infinite-layer CaCuO2, substitutional Bi on the Ca site, 1 in every 8 substituted by SOGGA → density of states within about 0.4 eV of the Fermi energy 0.165 states/eV per atom
bcc Mo, Sc on a lattice site, 1 in every 32 substituted by r2SCAN (remark: doubtful) → density of states within about 0.4 eV of the Fermi energy 0.550 states/eV per atom
In3O2Sr9 in No. 164, neutral In self-interstitial, 28-site supercell by r2SCAN → density of states within about 0.4 eV of the Fermi energy 0.794 states/eV per atom
IrSiTa in No. 62, substitutional Hf on the Ta site, 25% Hf-doped by SCAN+rVV10 → density of states within about 0.4 eV of the Fermi energy 0.371 states/eV per atom
MoO5V in No. 85, substitutional Zr on the Mo site, 1 in every 4 substituted by LDA → density of states within about 0.4 eV of the Fermi energy 0.210 states/eV per atom, cell spin magnetic moment 0.000 μ_B, maximum spin magnetic moment on a single atom 0.000 μ_B
211 MAX phase AlCV2, substitutional Cd on the Al site, 1 in every 8 substituted by LDA → density of states within about 0.4 eV of the Fermi energy 0.575 states/eV per atom
Mo2S8TiW in No. 25, neutral S vacancy (next to 2 Mo and 1 W), 24-site supercell by r2SCAN+D3(BJ) → density of states within about 0.4 eV of the Fermi energy 0.335 states/eV per atom
Mg2Pd8Zn in No. 123, substitutional Au on the Mg site, 12.5% Au-doped by HSE06 → density of states within about 0.4 eV of the Fermi energy 0.539 states/eV per atom
AlHfPd5 in No. 123 by r2SCAN (remark: doubtful) → density of states within about 0.4 eV of the Fermi energy 0.184 states/eV per atom
Al3B2Fe5 in No. 127, neutral Al vacancy (15-fold site), 40-site supercell by r2SCAN+rVV10 → density of states within about 0.4 eV of the Fermi energy 0.598 states/eV per atom, spin polarisation near the Fermi level -32.04 %, maximum spin magnetic moment on a single atom 1.919 μ_B
PdIn in Pm-3m, Be substituting for Pd, 1 in 16 by TM → density of states within about 0.4 eV of the Fermi energy 0.332 states/eV per atom
NbS3Se3Sn2 in No. 156, substitutional Te on the Se site (site 1 of 3), 1 in every 12 substituted by HSE06+D3(BJ) → density of states within about 0.4 eV of the Fermi energy 0.174 states/eV per atom